Calculated properties

| compound | symmetry | case | method | remark | result |
|---|---|---|---|---|---|
| Zr2AlC | R-3m | (11-20) surface, 6.6 Å film | HSEsol | - | density of states within about 0.2 eV of the Fermi level 0.588 states/eV per atom |
| Pt5PdGe2Si | No. 38 | (010) slab, 22.8-Å-thick slab | hybrid DFT (HSE06) | - | density of states within about 0.2 eV of the Fermi level 0.173 states/eV per atom |
| Sr-Mg-Al compound Sr3Mg2Al4 | No. 12 | - | HISS | - | density of states within about 0.2 eV of the Fermi level 0.427 states/eV per atom |
| Sr-La-Ga compound SrLaGa2 | No. 11 | (010) slab, 10.8-Å-thick slab | DFT-PBEsol | - | density of states within about 0.2 eV of the Fermi level 1.023 states/eV per atom |
| Zr-Ni-Zn compound Zr2NiZn3 | - | film with its surfaces parallel to the (10-10) planes, approximately 9 Å thick, indexed in the unit cell of the ordered structure | hybrid DFT (HSE06) | - | density of states within about 0.2 eV of the Fermi level 0.484 states/eV per atom; spin polarisation near the Fermi level -0.42 %; largest spin moment on one atom 0.805 μB |
| Mg-In compound Mg4In3 | No. 71 | (110) slab, 7.8-Å-thick slab | DFT-PBEsol | doubtful | density of states within about 0.2 eV of the Fermi level 0.402 states/eV per atom |
| Nb8Mo | - | (110) film, about 14 Å thick | hybrid DFT (HSE06) | - | density of states within about 0.2 eV of the Fermi level 0.962 states/eV per atom |
| Co2Pt2NiAl | C2/m | (010) surface, 7.4 Å film | r2SCAN+rVV10 | - | density of states within about 0.2 eV of the Fermi level 0.705 states/eV per atom; spin polarisation near the Fermi level -50.74 %; largest spin moment on one atom 2.087 μB |
| Zr5NO2 | - | (110) film, about 10 Å thick (on the ordered crystal's own axes), with Se for the outermost O | vdW-DF3-opt1 | - | density of states within about 0.2 eV of the Fermi level 0.735 states/eV per atom |
| CaAuInGa | C2/m | (110) surface, 8.2 Å film | SOGGA | doubtful | density of states within about 0.2 eV of the Fermi level 0.457 states/eV per atom |
| Ca4InSb | P4/mmm | (101) surface, 17.2 Å film | DFT-PBEsol | - | density of states within about 0.2 eV of the Fermi level 0.338 states/eV per atom |
| Sc-Ni-Cu compound Sc3NiCu2 | No. 65 | - | mBEEF | - | density of states within about 0.2 eV of the Fermi level 0.667 states/eV per atom |
| Mg-Ir-Cu compound Mg4IrCu | No. 123 | - | hybrid DFT (HSE06) | - | density of states within about 0.2 eV of the Fermi level 0.243 states/eV per atom |
| Ti-Ta-Ru-Cu compound Ti2Ta2Ru3Cu | No. 160 | (11-20) slab, 10.9-Å-thick slab | hybrid DFT (HSE06) | - | density of states within about 0.2 eV of the Fermi level 0.387 states/eV per atom |
| Ti-W-Al compound Ti2WAl | No. 225 | (110) slab, 6.7-Å-thick slab | hybrid DFT (HSE06) | - | density of states within about 0.2 eV of the Fermi level 0.549 states/eV per atom |
| Cr-Ir compound CrIr4 | - | film with its surfaces parallel to the (110) planes, approximately 8 Å thick, {210} in cubic notation, with gold replacing the outermost iridium | DFT (r2SCAN) | - | density of states within about 0.2 eV of the Fermi level 0.863 states/eV per atom; spin polarisation near the Fermi level 25.92 %; largest spin moment on one atom 2.990 μB |
| calcium gold tin nitride (Ca4AuSnN2) | No. 38 | - | r2SCAN+D3(BJ) | - | density of states within about 0.2 eV of the Fermi level 0.234 states/eV per atom |
| Hf2Ti3CN4 | I4mm | (110) surface, 4.4 Å film | hybrid DFT (HSE06) | doubtful | density of states within about 0.2 eV of the Fermi level 0.290 states/eV per atom |
| iron nitride (FeN2) | No. 58 | - | r2SCAN+SOC | - | density of states within about 0.2 eV of the Fermi level 0.552 states/eV per atom |
| Eu-Pd compound EuPd3 | No. 221 | (111) slab, 4.7-Å-thick slab | hybrid DFT (HSE06) | - | density of states within about 0.2 eV of the Fermi level 0.736 states/eV per atom; spin polarisation near the Fermi level 41.29 %; largest spin moment on one atom 6.931 μB |
| V-W-Mo compound V3W3Mo | No. 2 | (100) slab, 9.2-Å-thick slab | DFT (r2SCAN) | - | density of states within about 0.2 eV of the Fermi level 0.762 states/eV per atom |
| Ta6W5Mo | Immm | (010) surface, 13.6 Å film | DFT (r2SCAN) | - | density of states within about 0.2 eV of the Fermi level 0.775 states/eV per atom |
| cobalt aluminum fluoride (CoAlF6) | No. 148 | - | DFT (LDA) | - | density of states within about 0.2 eV of the Fermi level 0.873 states/eV per atom; spin polarisation near the Fermi level -100 %; largest spin moment on one atom 3.073 μB |
| La-Ti-Pt-Zn compound LaTiPt2Zn | No. 119 | (100) slab, 8.1-Å-thick slab | vdW-DF3-opt2 | - | density of states within about 0.2 eV of the Fermi level 1.125 states/eV per atom |
| Ag-Al compound Ag5Al | - | film with its surfaces parallel to the (10-10) planes, film thickness ca. 9 Å, Miller–Bravais indices {11-20} in the hexagonal parent, Li substitution at the outermost Ag positions | vdW-DF3-opt1 | doubtful | density of states within about 0.2 eV of the Fermi level 0.333 states/eV per atom |
| CoSe2 | P-3m1 | - | hybrid DFT (HSE06) | - | density of states within about 0.2 eV of the Fermi level 0.348 states/eV per atom; mean Fermi velocity 6.961 10⁵ m/s |
| ScPdAu4 | C2/m | - | HSE12s | - | density of states within about 0.2 eV of the Fermi level 0.345 states/eV per atom |
| Hf4MoGe3 | I4/mcm | (101) surface, 9.3 Å film | HSEsol | - | density of states within about 0.2 eV of the Fermi level 0.431 states/eV per atom |
| niobium vanadium carbide (Nb2V2C3) | No. 12 | - | hybrid DFT (HSE06) | - | density of states within about 0.2 eV of the Fermi level 0.385 states/eV per atom |
| Ca-Pd-Ga-Al compound CaPd4Ga2Al | No. 166 | (10-10) slab, 5.0-Å-thick slab | hybrid DFT (HSE06) | doubtful | density of states within about 0.2 eV of the Fermi level 0.283 states/eV per atom |
| lanthanum platinum arsenide (La2PtAs2) | No. 194 | - | DFT (r2SCAN) | - | density of states within about 0.2 eV of the Fermi level 0.153 states/eV per atom |
| W-Pt-Cu compound WPtCu | No. 129 | (100) slab, 5.5-Å-thick slab | DFT (LDA) | - | density of states within about 0.2 eV of the Fermi level 0.659 states/eV per atom |